{"compound": "C₁₀H₄Cl₂N₄S₄", "space_group": "No. 14", "method": "r2SCAN+D3(BJ)", "electron effective mass m* [m_0]": 0.75}
{"compound": "C4H4N8", "space_group": "P21/c", "system": "at 1.5 GPa", "method": "rVV10", "electron effective mass m* [m_0]": 1.50}
{"compound": "C11H8BrN3O", "space_group": "P-1", "system": "at 4 GPa", "method": "rVV10", "remark": "doubtful", "electron effective mass m* [m_0]": 2.40}
{"compound": "Cs₂I₃Br", "space_group": "No. 12", "method": "TASK", "remark": "doubtful", "electron effective mass m* [m_0]": 1.30}